DFT results

Calculations on rhombohedral Y2CoAgO6 (yttrium cobalt silver oxide) [R-3] (on the lattice of Y2CoCuO6) with DFT (r2SCAN) (remark: doubtful) yield a total magnetic moment per atom of 0.20 μ_B/atom. With DFT-PBEsol, we obtain for UIrSi [Pnma] (+0.5% biaxial strain in the (001) plane) a total magnetic moment per atom of 0.35 μ_B/atom. Calculations on tetragonal W-Fe-Ir compound WFeIr6 [P4/mmm] with DFT (r2SCAN) yield a total magnetic moment per atom of 0.00 μ_B/atom. With BLYP, we obtain for rhombohedral Ti-Ir-Co compound Ti2IrCo [R-3m] a total magnetic moment per atom of 0.00 μ_B/atom.